Computed values

MACE-MPA-0 (machine-learned potential) predicts that CNTi3V [Amm2] has a K0 of 206 GPa.
GGA-PBEsol predicts that Al4AsGaN2P4 [Cm] has a hole effective mass mh* harmonically averaged over directions of 0.889 m_e, a G_Hill of 43.56 GPa, a VRH-averaged elastic modulus E of 112.5 GPa, a ν_VRH of 0.291 and a polycrystalline longitudinal elastic wave velocity vl of 6.735 km s⁻¹.